First-principles data

Formula, Space group, Functional, Remark, Maximum on-site magnetic moment [μ_B], Magnetization [T], Magnitude of the spin polarisation of the Fermi-level density of states [%], Energy by which FM order is favored over the best competing order [meV per magnetic atom]
double perovskite MoNdBa₂O₆, I4/m, GGA-PBE, 4f moments left out, 0.15, 0.02, 13, 1